compound  space group  system  method  remark  result
Ca₂MgNSb  P4/mmm, #123  -  PBEsol  -  formation energy per atom -1.03 eV per atom
rock-salt AsIn  Fm-3m, #225  -3% uniaxial strain parallel to [110]  HSE06  doubtful  strain energy per atom 5.144 meV/atom